r2SCAN+rVV10 run on Ga2O3 in the amorphous state, reaction Ga-O + H2S → Ga-SH + H-O of one molecule with one Ga-O bond, attack on Ga bonded to 6 O, cleaving one typical 2.01 Å bond to O that links 3 Ga, at 107° and 131° to that bond (remark: this method missed its lab check on reaction energies; a learned potential made the glass; other bonds change too; the search is unsure in glasses with a metal) finished: reaction energy ΔE referenced to the isolated molecule and the bare glass, negative if favorable = 1.19 eV
optB86b-vdW on r2SCAN geometries run on OsAl (Pm-3m, no. 221), Ti incorporated on the Os sublattice, rich limits from the elemental reference phases or the onset of spontaneous vacancy formation, neglecting secondary compound phases (remark: not checked against measurements) finished: dissolution energy of Ti from bulk Ti (Os-rich) = -0.22 eV, dissolution energy of Ti from bulk Ti (Al-rich) = -0.96 eV
r2SCAN meta-GGA run on wurtzite GaN (P63mc), Pb on Ga's site, charge +1, atom: N with 3 Ga at 1.96 Å and 1 Pb at 2.14 Å, 2.1 Å from the defect finished: net Bader charge on N in the ground state = -1.50 e, defect-induced change in the Bader charge on nitrogen = 0.11 e
PBEsol on r2SCAN+rVV10 geometries run on freestanding (100)-oriented ZrO2 thin film 6 cation layers thick, cut from the ferroelectric orthorhombic Pca2_1 phase, clean 1×2 slab, polar direction c, 1 V_O and 2 substitutional In on Zr sites per 51 Å² cell, dopants in cation layer 1 (surface) (remark: the same calculation in r2SCAN+rVV10 missed its lab check; the doped film is only metastable; the doped film is only metastable with the dopants in the middle; includes a rearrangement of a face with the dopants in the middle) finished: segregation energy of In from the film's middle, negative if favorable = -0.591 eV per In
rev-vdW-DF2 run on the reaction Co(CO)3(NO)* → Co(CO)3* + NO* on Co/Si-terminated CoSi(100) precovered with 20.5 Co per nm², 1.17 nm² cell (remark: this method missed its lab check on clean surfaces' barriers; an adsorbed state may be short-lived; it may split as it lands) finished: Ea from the adsorbed reactant = 0.21 eV
r2SCAN meta-GGA run on Zn-substituted BAs (F-43m, 1.56% Zn occupancy on the B site, 5.7×10²⁰ cm⁻³), non-SOC calculation, ordered array of neutral impurities, host at its undoped r2SCAN lattice constants (remark: not checked against measurements) finished: rigid-band EV − EF of the undoped host at the same hole density = 0.252 eV, rigid-band DOS at EF of the host at the same p-type carrier concentration = 3.5e+21 per eV per cm³
PBEsol ΔSCF on r2SCAN geometries run on m-phase HfO2(001) film between TiN(111) contacts, O atom (bonded to 3 Hf at 2.02 to 2.20 Å; 2.4 Å from the defect's centre; 3.2 Å into the monoclinic HfO2(001) from the electrode's outer plane) at an O vacancy (0.9 Å outside the electrode's outer plane) in a stack (remark: atoms' shifts narrowly missed their lab check; one small model of the interface; the oxide's binding energies are probably too high) finished: O 1s BE (vs. EF, calibrated to one measured line) = 531.27 eV
rev-vdW-DF2 run on splitting of HCOOH* into HCO* and OH* on the (110) face of molybdenum with preadsorbed oxygen at 6.2 × 10¹⁴ cm⁻², 1.12 nm² surface supercell (remark: not checked against measurements) finished: energy of reaction with all species adsorbed separately = -1.32 eV
HSE06 on r2SCAN geometries run on amorphous InGaZnO_x (In/Ga/Zn molar ratio 2/1/2), Zn atom (bonded to 5 O; to 4 O without the defect; 3.91 Å from the defect) at interstitial H (charge +1; as a hydroxyl; nearest metals Zn at 2.3 Å, Ga at 2.5 Å, Zn at 2.5 Å, In at 2.7 Å and Ga at 2.9 Å) (remark: such values missed their lab check; a learned potential made the glass; the sign means little, as η is near 1) finished: C_Q(⁶⁷Zn) = 14.0 MHz
PBEsol on r2SCAN geometries run on MoN (Pnma), Ge on Mo's site, rich limits set by the pure elements or spontaneous vacancies, ignoring other compounds (remark: not checked against measurements; the perfect host can distort, which makes this less sure) finished: dissolution energy of Ge from bulk Ge (Mo-rich) = 3.40 eV, dissolution energy of Ge from bulk Ge (N-rich) = 2.33 eV
r2SCAN+rVV10 + SOC run on Nb adatom defect in free-standing monolayer WS2 (2H phase) (remark: such values missed their lab check) finished: (2+/+) double donor level above the valence band = -0.45 eV, (2+/+) double donor level below the conduction band = 2.16 eV, ε(+2/+1) − E_vac = -6.17 eV
ωB97M-V//r2SCAN+rVV10 run on mixed OH/H termination of Si0.5Ge0.5(100), with OH on the dimer Si and H on the dimer Ge, on alternate sides of the row, etch step (*GeH)(*Si)2Si(OH) + HBr(g) → (*GeH)(*Si)SiBr(OH) + *SiH (HBr breaking the Si-Si back bond), Si site with starting neighbours O 1.66 Å, Si 2.35 Å, Si 2.37 Å, Ge 2.47 Å, cell area 1.22 nm² (remark: not checked against measurements; one random arrangement of the alloy; other bonds change too) finished: ΔE from the separated reactants to the product = -0.65 eV
r2SCAN+rVV10 run on short-circuited TiN(111)/AlN(0001)/TiN(111) capacitor with a wurtzite film and Ti-terminated electrodes, 8 cation planes thick, rock-salt TiN strained to fit the film, abrupt single-domain model, with 1/3 N removed for each outermost cation at its top interface, polarized away from the top interface (remark: not checked against measurements; sensitive to spin in the reference capacitor) finished: top-interface CBO shift from the stoichiometric-interface value = -0.92 eV
LAK + Landauer transport run on Cu substituting for Ni at the (011) twin boundary in MnP-type NiSi, 3.01 solute atoms per nm² (remark: the same calculation in r2SCAN missed its lab check on pure metals' clean boundaries; may not be converged) finished: excess specific resistance relative to the clean boundary = -0.12 fΩ m², resistance–area product (RA) = 1.77 fΩ m², mean electron reflectance = 49.7 %, Landauer conductance per unit area = 0.2814 ×10¹⁵ S/m²
optB86b-vdW run on 5L MoSe2 with AbA-BcB-CaC-AbA-CaC stacking, stacking order: bottom → top, anions: uppercase (remark: not checked against measurements) finished: VBM relative to the vacuum level above = -5.178 eV, conduction band edge Ec relative to the vacuum level on the upper side = -4.271 eV
r2SCAN ΔSCF on HSE06 geometries run on bilayer model 2 of a-SiO2 on top of a-InGaZnO4, O atom (bonded to 2 Si at 1.62 to 1.64 Å and 1 In at 2.48 Å; 5.0 Å from the defect's centre; 0.5 Å into the amorphous SiO2 from the interface) at an O vacancy (charge 0; 2.9 Å into the amorphous SiO2 from the interface) in a stack (remark: atoms' shifts narrowly missed their lab check; one small model of the interface; includes a wider rearrangement of the stack; atoms move off their sites; the carrier is trapped on other atoms nearby; not converged with the cell's size) finished: O 1s binding energy shift with respect to the same atom without the defect = 1.79 eV
rev-vdW-DF2 run on Ru(0001) (clean), band of the Zn-C stretch of CH2 bonded to C and Zn (one mode per cell) at the reacting site after the step ZnEt2 → ZnEt* + Et*, 1.0 nm² supercell (remark: not checked against measurements; the product may have lower forms) finished: surface-normal component of the infrared intensity per cell = 3.8 km/mol
HSE06 ΔSCF on r2SCAN+rVV10 geometries run on bare alpha-Al2O3 (0001), Cl atom (in BCl2; bonded to B) of the adsorbed product of the step BCl3 → BCl2* + Cl*, adsorbate coverage of 0.73 per nm² (remark: its lab check passed, but had no case like this; the product may have lower forms) finished: Cl 2p3/2 BE (vs. E_vac of the adsorbate-free surface, one-point calibration to experiment) = 206.79 eV
PW6B95-D3(BJ)//ωB97X-D3(BJ) run on the gas-phase ligand exchange In(CH3)3 + SiCl(CH3)3 → In(CH3)2Cl + Si(CH3)4 (remark: not checked against measurements) finished: enthalpy of reaction at 298 K = -51.7 kJ/mol
r2SCAN meta-GGA run on interstitial H near the SiO2/Ge(001) interface, 4.2 Å into Ge from interface 2, q=+1 bonding 2 Ge, q=-1 bonding 1 Ge, EF at VBM(Ge), H2 molecule reservoir (remark: one site in one model; its depth differs with its charge; not checked against measurements) finished: defect formation energy in charge state +1 = 1.15 eV, defect formation energy in charge state -1 = 1.51 eV
harmonic transition-state theory on rev-vdW-DF2 run on the reaction chd* → cyclo[CH2CHCHCHCHCH]* + H* on Ir(100), chd: 1,3-cyclohexadiene (remark: this method missed its lab check on barriers) finished: log10 k_fwd (s⁻¹) at 200 °C = 12.5, log10 k_fwd (s⁻¹) at 300 °C = 12.6, log10 k_fwd (s⁻¹) at 400 °C = 12.7, log₁₀(k_−1/s⁻¹), reverse step, per site with θ = 1 for each reacting adsorbate, T = 300 °C = 3.6, base-10 logarithm of the reactive sticking coefficient at 300 °C = 0.0
HSE06-D3(BJ)//r2SCAN+rVV10 run on β-ZrF4(100) with one added ZrF4 unit, ligand transfer F* + SiCl4 → Cl* + SiFCl3, which hands Cl to the added Zr atom (originally bonded to 6 F; already with 2 Cl in place of as many F), 1.54 nm² cell (remark: r2SCAN+rVV10 missed its lab check on barriers; the product has a lower form) finished: highest overall barrier between any state and a later state, with the desorption step counted = 0.94 eV
DD-r2SCAN run on tetragonal rutile SnO2, C incorporated on the O sublattice, m = 0 μB (q = +4) and 1 μB (q = +3), metastable geometry for q = +4 and +3 (remark: it has rearranged away from the named sites; one charge is never the lowest (negative U); the same atoms are lower as another defect; an unsure charge correction; such barriers missed their lab check, and real ones can be far lower) finished: classical hole trapping barrier from configuration-coordinate potential energy curves, defect charge +3 before capture = 0.18 eV
PBEsol ΔSCF on r2SCAN+rVV10 geometries run on α-quartz SiO2(0001) with 9.7 geminal silanols per nm², surface O atom (bonded to Si, and to Si of the adsorbate; accepting an H bond from O; 0.1 Å above the adsorbate-free surface's top heavy atom) beside the adsorbed product of the step O-H* + SiH3(NiPr2) → O-SiH3* + HNiPr2, coverage 0.70 per nm² (remark: its lab check passed, but had no case like this; the product may have lower forms) finished: O 1s BE (vs. E_vac of the adsorbate-free surface, one-point calibration to experiment) = 538.17 eV, XPS chemical shift of O 1s from the substrate component = 0.19 eV